Calculated properties

1. FeRh4ZnSnPb (I-4m2, no. 119): MACE-MPA-0 (machine-learned potential) cell volume per atom 15.8 Å³/atom